{"formula": "NiRb2P2", "sg": "Cmcm, no. 63", "case": "temperature: 300, doping: 20", "xc": "a relaxation time of 10 fs in r2SCAN with spin-orbit coupling", "maximum n-type power factor at room temperature (τ = 10 fs) [μW/(cm K²)]": 18.1, "(S²σ)_max for hole doping (CRTA, τ = 10 fs, T = 300 K) [μW/(cm K²)]": 17.5}